compound & symmetry & theory & remark & ΔE$_{mix}$ vs. Im$\bar{3}$m Co$_5$Al$_3$ and Im$\bar{3}$m Co$_5$In$_3$ [meV per atom] \\
\hline
tetragonal Co$_5$AlIn$_2$ & I4/mmm & HSE & doubtful: the cell and its end members may not have kept one structure & 56.79 \\